With transition-state theory on r2SCAN+rVV10, we obtain for the reaction Ru(cymene)(chd) → C16H21Ru* + H* (by C-H scission; Ru(cymene)(chd) = (1,3-cyclohexadiene)(p-cymene)ruthenium) at a full inhibitor layer of acetic acid (bound by AcOH → C2H3O2* + ½ H2; 7.6 per nm²) on clean (0001) facet of Ru (surface cell area 1.57 nm², p = 10 Pa) (remark: not checked against measurements; from a constrained structure, not a true saddle; the inhibitors move aside, over an unknown barrier; with estimated vibrations) a log10 of the prefactor of the reaction from the adsorbed state in s⁻¹ (250 °C) of 12.3 and a log10 of the rate constant of the reaction from the adsorbed state in s⁻¹ (250 °C) of -28.3.
Calculations on the reaction Mo(CO)6 → Mo(CO)5* + CO at a full inhibitor layer of 1,2,4-triazole (bound by triazole + NH2* → C2H2N3* + NH3; 3.4 per nm²), less one molecule per cell, on amorphous Si₃N₄ with surface densities of 4.3 NH₂ and 4.3 NH per nm² (surface cell area 1.16 nm², p = 10 Pa) with transition-state theory on r2SCAN+rVV10 (remark: not checked against measurements; its edge-sharing tetrahedra may be unusually reactive; one patch of a glass that a learned potential made; the slab has a lower form; with estimated vibrations) yield a log10 of the prefactor of the reaction from the adsorbed state in s⁻¹ (250 °C) of 12.4 and a log10 of the rate constant of the reaction from the adsorbed state in s⁻¹ (250 °C) of -3.2.
With transition-state theory on r2SCAN+rVV10, we obtain for the reaction [C6H4N3]* + Ru(tmm)(CO)3 → [C6H4N3]Ru(tmm)(CO)2* + CO (Ru(tmm)(CO)3 = tricarbonyl(trimethylenemethane)ruthenium) at a full inhibitor layer of benzotriazole (bound by benzotriazole → C6H4N3* + ½ H2; 5.0 per nm²), less one molecule per cell, on bare TiN(100) surface (surface cell area 1.78 nm², p = 10 Pa) (remark: not checked against measurements; from a constrained structure, not a true saddle; with estimated vibrations) a log10 of the prefactor of the reaction from the adsorbed state in s⁻¹ (250 °C) of 11.3 and a log10 of the rate constant of the reaction from the adsorbed state in s⁻¹ (250 °C) of -37.0.
With transition-state theory on r2SCAN+rVV10, we obtain for the reaction O-H* + Ru(chd)(CO)3 → O-Ru(CO)3(chd·H)* (Ru(chd)(CO)3 = tricarbonyl(1,3-cyclohexadiene)ruthenium) at a full inhibitor layer of trimethoxy(propyl)silane (bound by Si(nPr)(OMe)3 + H* → SiC5H13O2* + CH4O; 2.8 per nm²) on amorphous SiO₂ film surface with an areal OH density of 4.1/nm² (surface cell area 1.45 nm², p = 10 Pa) (remark: not checked against measurements; from a constrained structure, not a true saddle; one patch of a glass that a learned potential made; the slab has a lower form; with estimated vibrations) a log10 of the prefactor of the reaction from the adsorbed state in s⁻¹ (250 °C) of 12.5 and a log10 of the rate constant of the reaction from the adsorbed state in s⁻¹ (250 °C) of -41.8.
Calculations on the reaction [C2H5O]* + HfCl4 → Cl* + [C2H5O]HfCl3 at a full inhibitor layer of ethanol (bound by EtOH + OH* → C2H5O* + H2O; 5.4 per nm²), less one molecule per cell, on amorphous Al₂O₃ film surface with an areal OH density of 7.2/nm² (surface cell area 1.11 nm², p = 10 Pa) with transition-state theory on r2SCAN+rVV10 (remark: not checked against measurements; from a constrained structure, not a true saddle; one patch of a glass that a learned potential made; the products lie above the transition state; the slab has a lower form; with estimated vibrations) yield a log10 of the prefactor of the reaction from the adsorbed state in s⁻¹ (250 °C) of 13.1 and a log10 of the rate constant of the reaction from the adsorbed state in s⁻¹ (250 °C) of 2.5.
Calculations on the reaction PH3 → PH2* + H* on amorphous HfO₂ film surface with an areal OH density of 6.7/nm² (surface cell area 1.19 nm², p = 10 Pa) with transition-state theory on r2SCAN+rVV10 (remark: this method missed its lab check on sticking probabilities; a lower path may exist; one patch of a glass that a learned potential made; other bonds change too; with estimated vibrations) yield a log10 of the prefactor of the reaction from the adsorbed state in s⁻¹ (250 °C) of 11.5 and a log10 of the rate constant of the reaction from the adsorbed state in s⁻¹ (250 °C) of -6.8.
With transition-state theory on r2SCAN+rVV10, we obtain for the reaction [C2H5O]* + HfCp(NMe2)3 → NMe2* + [C2H5O]Hf(C5H5)(NMe2)2 (HfCp(NMe2)3 = (cyclopentadienyl)tris(dimethylamido)hafnium) at a full inhibitor layer of ethanol (bound by EtOH → C2H5O* + ½ H2; 6.7 per nm²) on bare W(110) (1.48 nm² cell, gas at 10 Pa) (remark: not checked against measurements; an inhibitor lifts off the surface, over an unknown barrier; from a constrained structure, not a true saddle; with estimated vibrations) a log10 of the prefactor of the reaction from the adsorbed state in s⁻¹ (250 °C) of 8.2 and a log10 of the rate constant of the reaction from the adsorbed state in s⁻¹ (250 °C) of -35.4.
With transition-state theory on r2SCAN+rVV10, we obtain for the reaction Mo(NMe2)4 → Mo(NMe2)3* + NMe2* (Mo(NMe2)4 = tetrakis(dimethylamido)molybdenum) at a full inhibitor layer of butanethiol (bound by BuSH → C4H9S* + ½ H2; 5.9 per nm²) on clean (110) facet of Mo (surface cell area 1.54 nm², p = 10 Pa) (remark: not checked against measurements; a surface atom is drawn up, over an unknown barrier; from a constrained structure, not a true saddle; with estimated vibrations) a log10 of the prefactor of the reaction from the adsorbed state in s⁻¹ (250 °C) of 9.4 and a log10 of the rate constant of the reaction from the adsorbed state in s⁻¹ (250 °C) of -61.6.
With transition-state theory on r2SCAN+rVV10, we obtain for the reaction [C5H9O2]* + Hf(NMe2)4 → NMe2* + [C5H9O2]Hf(NMe2)3* (Hf(NMe2)4 = tetrakis(dimethylamido)hafnium) at a full inhibitor layer of pivalic acid (bound by tBuCOOH → C5H9O2* + ½ H2; 3.4 per nm²), less one molecule per cell, on bare Cu(111) (1.48 nm² cell, gas at 10 Pa) (remark: not checked against measurements; an unconfirmed saddle; with estimated vibrations) a log10 of the prefactor of the reaction from the adsorbed state in s⁻¹ (250 °C) of 13.1 and a log10 of the rate constant of the reaction from the adsorbed state in s⁻¹ (250 °C) of -2.7.